Simulation summary

| compound | symmetry | system | method | length of the most stretched Ti–N bond at 12.5% tensile strain [angstrom] | length of the most stretched Ti–N bond at 15% tensile strain [angstrom] |
|---|---|---|---|---|---|
| TiN | Fm-3m | in tension along [111], other stresses relaxed | DFT (r2SCAN) | 2.176 | 2.191 |